r2SCAN gives tetragonal CoRuAl2 (P4/mmm) a reflectivity for light of wavelength 450 nm of 46 %, a reflectivity for light of wavelength 550 nm of 50 %, a reflectivity for light of wavelength 633 nm of 45 % and a reflectivity for light of wavelength 650 nm of 44 %.

r²SCAN+U gives monoclinic SrFe3(P2O7)2 (P21/c) a B/G ratio of 1.97, a longitudinal acoustic velocity of 6.48 km/s, a shear wave velocity of 3.56 km/s, a Debye sound velocity v_D of 3.97 km/s, a Debye temperature of 519 K and a κ_min of 1.5 W/(m·K).

r2SCAN gives tetragonal Co6AlSi (P4/mmm) an electric field gradient V_zz at Al of -0.15 ×10²¹ V/m², an EFG asymmetry parameter η at the Al site of 0.00, a magnitude of C_Q(Al) of 0.544 MHz, a frequency of the uppermost Al NQR line of 0.163 MHz, an electric field gradient V_zz at Si of 0.23 ×10²¹ V/m² and an EFG asymmetry parameter η at the Si site of 0.00.

r2SCAN gives Gd2WO6 (C2/c) a mean atoms-in-molecules (AIM) basin volume for Gd of 14.2 Å3, a mean atoms-in-molecules (AIM) basin volume for W of 9.6 Å3 and a mean atoms-in-molecules (AIM) basin volume for O of 13.4 Å3.

r²SCAN+rVV10 gives monoclinic C6H4ClIO (P21/c) a calculated electronic band gap of 3.50 eV.

r2SCAN gives Ni2Pd3Au (P4/mmm) a reflectivity for light of wavelength 450 nm of 60 %, a reflectivity for light of wavelength 550 nm of 65 %, a reflectivity for light of wavelength 633 nm of 67 % and a reflectivity for light of wavelength 650 nm of 68 %.

r2SCAN gives orthorhombic La5RhGe2 (Pbam) a shear modulus of 21.6 GPa, a Young's modulus of 57.0 GPa, a ν of 0.32, a crystal density of 6.69 g/cm^3, a bulk modulus of elasticity of 50.0 GPa and a universal anisotropic index of 0.68.

r2SCAN predicts that tetragonal Ni5Zn4Al (P4/mmm) has a bulk modulus K of 171 GPa.

r²SCAN+rVV10 gives monoclinic HgSn2Br6 (C2/m) a centroid of the occupied Br 4p PDOS (E_VBM = 0) of -2.10 eV.

HSE06 gives AgB2S4O16 (P-1) a largest sphere-integrated Ag moment magnitude of 0.60 Bohr magnetons.

r2SCAN predicts that triclinic K2Cd(SeO4)2·2H2O (P-1) has a B/G ratio of 2.38, a longitudinal acoustic velocity of 3.97 km/s, a shear wave velocity of 2.06 km/s, a Debye sound velocity v_D of 2.30 km/s, a Debye temperature of 291 K and a κ_min of 0.81 W/(m·K).

r2SCAN predicts that cubic HfZrCoNi (F-43m) has an abs(m_spin) on Hf (SOC) of 0.17 Bohr magnetons, an abs(m_spin) on Zr (SOC) of 0.18 Bohr magnetons, an abs(m_spin) on Co (SOC) of 1.44 Bohr magnetons, an abs(m_spin) on Ni (SOC) of 0.41 Bohr magnetons and a net μ_spin (SOC) of 0.32 μB per formula unit.

r2SCAN gives Hf2PtAs (P21/m) a calculated electronic band gap of 0.00 eV.

r²SCAN+rVV10 predicts that monoclinic SrLaAgS3 (P21/m) has an electron band mass of 0.77 m_0.

r²SCAN+rVV10 gives Cd(N2H5)2(SO4)2 (P-1) an average Bader charge of Cd of 1.39 e, an average Bader charge of N of -0.80 e, an average Bader charge of H of 0.50 e, an average Bader charge of S of 4.06 e and an average Bader charge of O of -1.42 e.

r2SCAN gives Mg2Al (Cmcm) an ε_2^inter(0.5 eV) of 79, an ε_2^inter(0.75 eV) of 61, an ε_2^inter(1 eV) of 69, an ε_2^inter(1.25 eV) of 57, an ε_2^inter(1.5 eV) of 39 and an ε_2^inter(2 eV) of 16.